First-principles data

- aqueous [CrO2(C6H7O7)(OH)], tetrahedral, singlet, ligand bound by 1 alcohol O, protonated at carboxyl O ×3; ligand, in any protonation state: citrate: B3LYP-D4/C-PCM with no outer waters bond length between Cr and the ligand's alcohol O 1.737 angstrom, shortest Cr–O<sub>oxo</sub> bond distance 1.563 angstrom, longest Cr–O<sub>oxo</sub> bond length 1.569 angstrom, Cr–O<sub>OH</sub> distance 1.744 angstrom